We ran r2SCAN+rVV10 on BaSrBiF2 (I4mm) and found that its volume-normalised absorption cross-section of a small spherical particle in water over 400–700 nm is 22 μm²/μm³ and its volume-normalised absorption cross-section of a small spherical particle in water over 700–1350 nm is 18 μm²/μm³.